DFT results

Task: estimate the r2SCAN result for a (100) slab of gallium aluminum antimonide Ga2Al3Sb5 (space group Imm2, No. 44) (8.7 Å film).
Answer: surface energy 0.62 J/m²

Task: estimate the PBE+D3(BJ) result for vanadium on the Mo site in tantalum molybdenum sulfide TaMoS4 (space group P-6m2, No. 187) (1 in 4) (remark: doubtful).
Answer: density of states within about 0.4 eV of the Fermi level 0.452 states/eV per atom

Q: What does PBE give for the Ti-Nb compound TiNb (space group Cmmm, No. 65)?
A: The density of states within about 0.4 eV of the Fermi level is 1.710 states/eV per atom.

Q: What does PBEsol give for the (11-20) surface of Cu2GaAlO4 (space group P-3m1) (7.3 Å film)?
A: The mean distance to the nearest neighbour is 1.842 Å, the distance between the film's outermost nuclei is 6.067 Å and the shortest distance between two atoms is 1.772 Å.

Task: estimate the PBE result for CuPd3 (space group Pm-3m).
Answer: bulk modulus 161 GPa

Q: What does PW91 give for Pd2TeS3 (space group P2_1, No. 4)?
A: The calculated band gap is 0.00 eV.

Q: What does PBE give for a (110) film of AuInSn2 (about 7 Å thick (on the ordered crystal's own axes), with Pd for the outermost In) (remark: doubtful)?
A: The density of states within about 0.2 eV of the Fermi level is 0.519 states/eV per atom.

Q: What does PBE give for NbWMo2 (space group Cmm2)?
A: The lowest optical phonon at the zone centre (negative if imaginary) is 100.3 cm⁻¹.

Task: estimate the HSE06@PBE result for the (11-20) surface of GaAlN2 (space group R3m) (7.9 Å film).
Answer: electron affinity 3.44 eV

Q: What does LAK give for the Ag-In compound AgIn (space group P-6m2, No. 187)?
A: The density of states within about 0.4 eV of the Fermi level is 0.304 states/eV per atom.

Task: estimate the PET-OMat-S (machine-learned potential) result for the indium aluminum nitride InAlN2 (space group P3m1, No. 156).
Answer: volume 13.2 Å³ per atom

Task: estimate the PBEsol result for a (110) slab of pyrite-type RuO2 (6.8 Å film).
Answer: work function 4.89 eV
When RuO2 (P42/mnm) is measured, the work function is 4.95 eV (uniformly oxidised above 600 C).

Task: estimate the HSE06 result for a (11-20) slab of B2AsSb (space group R3m, No. 160) (7.0 Å film).
Answer: electron affinity 4.41 eV

Q: What does SCAN give for MgGeP2 (space group I-42d)?
A: The calculated band gap is 1.75 eV.
As measured, MgGeP2 (sphalerite, F-43m) has a band gap of 2.0 eV.

Task: estimate the HSE06@PBE result for the (010) surface of Zn3SSeTe (space group Cm) (6.1 Å film).
Answer: calculated band gap 2.92 eV

Q: What does PBE0@PBE give for a (110) slab of cubic GaN (8.0 Å film)?
A: The ionization potential is 6.97 eV.
As measured, GaN (P63mc) has an ionisation energy of 7.5 eV (p-type; sum of electron affinity and band gap).

Q: What does PBE give for a (11-20) slab of SnGe4STe4 (space group R3m, No. 160) (6.3 Å film)?
A: The mean distance to the nearest neighbour is 2.654 Å, the distance between the film's outermost nuclei is 4.230 Å and the shortest distance between two atoms is 2.453 Å.

Q: What does LDA give for Hf2ZrScSi2Ge2 (space group Pm)?
A: The calculated band gap is 0.00 eV.

Q: What does revPBE give for the (100) surface of CoCuO4 (space group Cmmm) (6.0 Å film) (remark: doubtful: it includes the strain energy of another functional's geometry)?
A: The surface energy is 0.63 J/m².

Task: estimate the PBE result for N on the O site (site 4 of 8) in tantalum niobium oxide Ta3NbO10 (space group Cm, No. 8) (5% N).
Answer: calculated widest gap near the Fermi level 0.964 eV and calculated gap between filled and empty levels 0.744 eV

Task: estimate the PET-OMat-S+D3(BJ) (machine-learned potential) result for a neutral Li interstitial in NbS2Cl2 (space group C2/m) (30-atom cell, from the pure elements).
Answer: formation energy -1.63 eV

Task: estimate the PBEsol result for FeSe (space group P4/nmm) (remark: doubtful).
Answer: density of states within about 0.2 eV of the Fermi level 0.751 states/eV per atom and mean Fermi velocity 2.488 10⁵ m/s

Q: What does r2SCAN+D4 give for a (11-20) slab of indium gallium arsenide InGaAs2 (space group P3m1, No. 156) (4.2 Å film)?
A: The calculated band gap is 2.02 eV.
When bulk Ga0.5In0.5As (alloy, F-43m) is measured, the band gap is 0.81 eV.

Task: estimate the PBE result for Sc substituting for Ti in TiWAl6 (space group P4/mmm) (1 in 4).
Answer: lattice constant a 3.831 Å, lattice constant c 8.510 Å, mean distance from the doped site to its 12 nearest neighbours 2.841 Å and change in volume per atom 1.291 %